TiRhAs (space group Pnma), Hf substituting for Ti, 1 in 8; r²SCAN+rVV10 (remark: doubtful: it includes the strain energy of another functional's geometry); energy of substitution: -0.2 eV